Computed values

Formula & Space group & Case & Method & Result \\
\hline
wurtzite GaN & P6_3mc & Ir-for-Ga substitution (Ir_Ga), charge 0, spin 1, about Cs symmetry, nucleus: Ga with 4 N at 1.93 to 1.95 Å, 3.15 Å from the atom with the most spin, mean of 2 alike & HSE & CQ(⁶⁹Ga) -5.58 MHz; EFG asymmetry (Vxx − Vyy)/Vzz 0.18; spin density integrated over the atom's Voronoi cell 0.017 electrons; s-orbital spin population in the atom's PAW sphere 0.001 electrons; integrated d spin density inside the atomic PAW sphere 0.007 electrons \\
beta-Ga2O3 & C2/m & Ca on Ga's site next to In on Ga's site, charge +1, spin 1, on the Ga site with 6 O at a mean 2.00 Å and the Ga site with 6 O at a mean 2.00 Å, about C1 symmetry, nucleus: Ga with 6 O at 1.92 to 2.08 Å, 2.08 Å from the atom with the most spin & r2SCAN on HSE06 geometries & CQ(⁶⁹Ga) 15.8 MHz; spin density integrated over the atom's Voronoi cell -0.006 electrons \\